First-principles data

With r²SCAN, we obtain for monoclinic Na₂LiCa₆N₃Se₃ (C2/m, monoclinic) (+3% (100) biaxial strain) a unit-cell edge length a of 10.87 angstrom, a lattice constant b of 6.949 angstrom, a c of 8.275 angstrom, a D_calc of 3.049 g/cm³, an average nearest-neighbor distance of 2.447 angstrom and a lattice strain Δd/d0 of the (100) planes of -1.528 %.
With optPBE-vdW, we obtain for MnZn2WO6 (P1) (spins parallel) a maximum atom-resolved spin moment of 4.266 Bohr magnetons.
Calculations on tetragonal MnPt₂Sb (I4/mmm, tetragonal) (in the MnRh₂Sb lattice) with r²SCAN yield a net magnetization of 1.1 μB per atom.
Calculations on rhombohedral Cd₇STe₆ (R3m, rhombohedral) with GGA-PBEsol yield a harmonic average of the effective mass of holes over crystal directions of 0.131 m_0.
Calculations on tetragonal Fe₂NiPd (P4/nmm, tetragonal) with r²SCAN yield a formation enthalpy of -0.1 eV/atom.
With WC, we obtain for monoclinic CrIr₂Te₄ (C2/m, monoclinic) a DOS near EF (about ±0.2 eV) of 0.497 states/eV per atom, a DOS spin polarization near EF of 35.57 % and a maximum atom-resolved spin moment of 3.009 Bohr magnetons.
With PBEsol+SOC, we obtain for tetragonal Fe₅WSi₄ (P4/mmm, tetragonal) a DOS near EF (about ±0.2 eV) of 0.323 states/eV per atom.
Calculations on Si2GeC3 (Cm) (Cm order with 33% unlike pairs) with GGA-PBEsol yield a calculated energy gap of 1.5 eV.
Calculations on cubic Mg₂NiAg (Fm-3m, cubic) with EAM (force field) yield a lowest optical phonon frequency at Γ (imaginary shown as negative) of 117.6 cm⁻¹.
With MACE-MPA-0 (machine-learned potential), we obtain for CsCl-type CuSc (remark: without LO-TO splitting) a highest phonon wavenumber at q = 0 (without LO–TO splitting) of 149 cm⁻¹.
Calculations on orthorhombic CaMg₂Ir (Cmcm, orthorhombic) (+1% (001) biaxial strain) with PET-OMAD-S (machine-learned potential) yield an atomic volume of 22 Å3/atom.
With r²SCAN, we obtain for hexagonal Ga₂AsTe (P6₃/mmc, hexagonal) (remark: without LO-TO splitting) a highest phonon wavenumber at q = 0 (without LO–TO splitting) of 181 cm⁻¹.